Calculated properties

According to PBEsol, Ni substituting for Pt (next to 2 Li and 10 Pt) in LiPt7 (Fm-3m) (1 in 28) has a ΔE_sub of 0.21 eV.
At the SevenNet-0+D3(BJ) (machine-learned potential) level, a substitutional F impurity at the O site (site 2 of 4) in ordered Mg0.25Zn0.75O (#156) (1 of 16 replaced) shows a ΔE_sub of 0.41 eV.